{"formula": "Ir3Rh2", "sg": "I4/mmm", "xc": "PBEsol+DMFT", "computed E_gap [eV]": 0.00}
{"formula": "Cu6SnGe", "sg": "P4/mmm", "xc": "HSE06 hybrid DFT", "computed E_gap [eV]": 0.00}